{"compound": "NaLiBi2O6", "space_group": "R3, rhombohedral", "method": "MACE-MPA-0 (machine-learned potential)", "single-crystal elastic constant C44 [GPa]": 56.44, "polycrystalline Poisson's ratio ν (Hill average)": 0.261, "longitudinal sound velocity v_l (polycrystalline) [km s⁻¹]": 4.708, "polycrystalline shear wave velocity [km s⁻¹]": 2.677, "Θ_D (elastic) [K]": 376.2}